| crystal | symmetry | system | functional | remark | result |
|---|---|---|---|---|---|
| alpha-quartz SiO2 | P3221 | C on Si's site next to P on Si's site, charge +1, C1 symmetry, local vibrational mode: the 2nd highest of 4 | HSE06 at r²SCAN's lattice | its lab check passed, but had no case like this | harmonic vibrational wavenumber 1550 1/cm |
| clean TiN(100) slab | - | O atom (bonded to 2 H, and to Ti of the surface) of intact adsorbed H2O, adsorption density 0.86 nm⁻² | r²SCAN on r²SCAN+rVV10 geometries | - | Q_Bader of O (ground state) -1.31 e; Bader charge on O in the core-hole state, including the charge of the hole -1.50 e; ΔN_Bader of the adsorbate (core-hole state minus ground state, overestimates charge transfer) 0.83 |
| perovskite (SrTiO3)_4 cell with Y occupying 1 and Ta occupying 1 of the Ti positions | - | most stable configuration found, fully relaxed, P1 symmetry, pseudocubic a ≤ b ≤ c, clamped single-domain values at 0 K | GGA-PBEsol | the same calculation in r2SCAN+rVV10 missed its lab check; the cell is polar, so this may be a frozen ferroelectric's response; omits the quantum motion that keeps real SrTiO3 non-polar | lowest principal value of the static dielectric constant κ 29.6; intermediate principal value of the static permittivity tensor 36.0; static dielectric constant κ along the highest-permittivity principal axis 78.3 |
| the reaction Ti(C6H6)2(g) + 2 SiH2I2(g) → TiSi2(s) + 2 C6H6(g) + 4 HI(g) | - | - | CCSD(T) with measured sublimation enthalpies and rev-vdW-DF2's formation energy of the solid | - | enthalpy change of the reaction at 298 K 0.52 eV |
| gas-phase oxidative-addition intermediate (reactants Ni(CO)3 + SiH2Cl2, product Ni(SiH2Cl)Cl(CO)3) | - | on the singlet surface but off the reaction path, with the old bonds as well as the new | PW6B95-D3(BJ)//ωB97X-D3(BJ) | not checked against measurements | relative enthalpy ΔH at 298 K (isolated reactants taken as zero) 33.0 kJ/mol |
| a free-standing (001) film of 3 cation layers cut from polar orthorhombic (Pca21) Hf0.5Zr0.5O2 | - | polar axis c, Hf and Zr in alternate planes, with 2 H2O taken up on each face and 1 × (H⁺ taken off on the positive face and H⁺ added on the negative face) per 26 Å² cell | one-shot HSE06 on r²SCAN+rVV10 orbitals and geometries | this method missed its lab check; sensitive to the arrangement of H; the k-mesh can miss a band edge | depth of the bulk valence band maximum below the vacuum level of the positive polar face 6.90 eV; IE from the bulk valence band edge (P⁻ face) 6.44 eV |
| gas-phase reaction SeI2 + H2O → SeI(OH) + HI | - | - | transition-state theory on CCSD(T)//PBE0-D3(BJ) | not checked against measurements; the barrier from the reactants' complex may be much higher | log10 of the reaction frequency per molecule (s⁻¹) in 100 Pa of co-reactant at 200 °C -12.4; log10 of the reaction frequency per molecule (s⁻¹) in 100 Pa of co-reactant at 300 °C -9.8; log10 of the reaction frequency per molecule (s⁻¹) in 100 Pa of co-reactant at 400 °C -7.9 |
| gaseous TeF3 | - | name: tellurium trifluoride | ωB97M-V without VV10//ωB97X-D3(BJ) | - | magnitude of the dipole moment 2.37 D |